* tetragonal potassium hydrosulfide [I4/m, #87]: SCAN0 calculated band-gap energy 5.5 eV
* monoclinic BeCd3SeTe3 [Cm, #8]: DD-PBE0 calculated minimum vertical band gap 1.600 eV
* monoclinic AlPt2Si2 [C2/m, #12]: HSE12 atomic volume 16 A^3/atom
* TaW2MoAs4 [Pmm2]: PET-MAD-S 1.6 (machine-learned potential) (remark: without LO-TO splitting) highest phonon wavenumber at q = 0 (without LO–TO splitting) 283 1/cm
* tetragonal strontium chromate [I41/amd, #141]: PET-MAD-S 1.6 (machine-learned potential) shear modulus (VRH average) 25.19 GPa, isotropic Young's modulus in the Voigt–Reuss–Hill (VRH) scheme 67.14 GPa, C11 127.0 GPa, C12 19.19 GPa, C13 37.49 GPa, C33 170.9 GPa
* tetragonal La2O2BrI [P4mm, #99]: HSE06+D3(BJ) maximum zone-centre vibrational frequency of the computational cell 542.3 1/cm
* tetragonal Sc2ZnGeN4 [I-4, #82]: r2SCAN+D3(BJ)-ATM (remark: doubtful: it includes the strain energy of another functional's geometry) E_form -1.1 eV per atom
* TiHf2NbC2 [Pm]: PBEsol E_form -0.7 eV per atom
* TaW2Ru [F-43m]: PET-OMat-S (machine-learned potential) atomic volume 16 A^3/atom
* Mg5CdO6 [P2/m], on the lattice of Mg5ZnO6: r2SCAN calculated band-gap energy 4.0 eV
* cubic TiRuIrGa [F-43m, #216]: PET-OMAD-S (machine-learned potential) longitudinal acoustic velocity (polycrystalline average) 5.543 km s⁻¹, transverse sound velocity v_t of the polycrystalline aggregate 3.051 km s⁻¹, Debye temperature from elastic wave velocities 422.0 K
* tetragonal YScV2O8 [I-4m2, #119]: GAM directional harmonic mean hole mass ⟨1/m_h*⟩⁻¹ 4.131 m₀, enthalpy of mixing ΔH_mix from the I41/amd end members YVO4 and ScVO4 14.21 meV per atom